{"compound": "Gd3Al5O12 garnet", "system": "(110) surface plane, top layer a half layer of Al, then O", "method": "DFT (r2SCAN)", "on-site magnetic moment μ of the outermost Gd atoms [μB]": 6.79}